First-principles data

We ran rVV10 on rhombohedral zirconium ditelluride (space group R-3m) (+2.4% [11-20] uniaxial strain, lateral dimensions fixed) (remark: without LO-TO splitting) and found that its highest zone-center phonon frequency is 195 cm-1.